Simulation summary

DD-RSH-CAM run on arsenic(III) selenide (space group C2/m), germanium-on-arsenic substitution, on the 4i site with 6 Se neighbours at a mean 2.68 Å finished: r_min(Ge–Se), charge state q = +1 = 2.37 Å, displacement of Ge from the lattice site in charge state +1 = 0.85 Å, r_min(Ge–Se), charge state q = -1 = 2.65 Å, displacement of Ge from the lattice site in charge state -1 = 0.08 Å